[transition-state theory on ωB97M-V//r2SCAN+rVV10] amorphous SiO2 with 4.1 OH/nm², reaction O-H* + HfCl4 → O-HfCl3* + HCl at a full inhibitor layer of butanoic acid (bound by nPrCOOH + OH* → C4H7O2* + H2O; 3.4 per nm²), less one molecule per cell,, supercell area 1.45 nm², p_gas = 10 Pa (remark: not checked against measurements; one patch of a glass that a learned potential made; the separated products may be too high; the slab has a lower form; with estimated vibrations): −kB d ln k_des/d(1/T) of the gaseous product at 250 °C = 0.44 eV, log10 k in s⁻¹ for the product desorption step at 250 °C = 11.4
[transition-state theory on r2SCAN+rVV10] amorphous Si3N4 film surface with NH2 and NH site densities of 4.3 and 4.3 nm⁻², respectively, reaction N-H* + MoCl5 → N-MoCl4* + HCl at a full inhibitor layer of acetic acid (bound by AcOH + NH2* → C2H3O2* + NH3; 4.3 per nm²), less one molecule per cell,, supercell area 1.16 nm², p_gas = 10 Pa (remark: not checked against measurements; its edge-sharing tetrahedra may be unusually reactive; one patch of a glass that a learned potential made; the by-product is still bonded; the slab has a lower form; with estimated vibrations): −kB d ln k_des/d(1/T) of the gaseous product at 400 °C = 0.60 eV, log10 of the prefactor of desorption of the gaseous product in s⁻¹ at 400 °C = 16.0, log10 k in s⁻¹ for the product desorption step at 400 °C = 11.5
[transition-state theory on r2SCAN+rVV10] amorphous Al2O3 with 7.2 OH per nm², reaction C2H5O* + H2 → C2H6O + H* at a full inhibitor layer of iodoethane (bound by EtI + H* → C2H5* + HI; 4.5 per nm²), 1.11 nm² cell, gas at 10 Pa (remark: this method missed its lab check on layers' densities and losses; one patch of a glass that a learned potential made; the slab has a lower form): −kB d ln k_des/d(1/T) of the gaseous product at 250 °C = 0.57 eV, log10 of the prefactor of desorption of the gaseous product in s⁻¹ at 250 °C = 18.2, log10 k in s⁻¹ for the product desorption step at 250 °C = 12.8
[transition-state theory on HSE06-D3(BJ)//r2SCAN+rVV10] amorphous HfO2 with 6.7 OH/nm², reaction O-H* + Hf(NMe2)4 → O-Hf(NMe2)3* + HNMe2 (Hf(NMe2)4 = tetrakis(dimethylamido)hafnium) at a full inhibitor layer of pyrrole (bound by pyrrole + OH* → C4H4N* + H2O; 3.3 per nm²), less one molecule per cell,, supercell area 1.19 nm², p_gas = 10 Pa (remark: not checked against measurements; one patch of a glass that a learned potential made; with estimated vibrations): −kB d ln k_des/d(1/T) of the gaseous product at 250 °C = 1.15 eV, log10 k in s⁻¹ for the product desorption step at 250 °C = 8.1